DFT results

Formula  Space group  Theory  Result
KCo2PdBr8  P-1  r²SCAN+U+rVV10  distance between the nearest cobalt and bromine atoms 2.34 angstrom; distance between the nearest palladium and bromine atoms 2.49 angstrom; distance between the nearest potassium and bromine atoms 3.62 angstrom
MgHfCo4  F-43m  DFT-r2SCAN  NN Co–Co separation 2.41 angstrom; distance between the nearest hafnium and cobalt atoms 2.83 angstrom; distance between the nearest magnesium and cobalt atoms 2.84 angstrom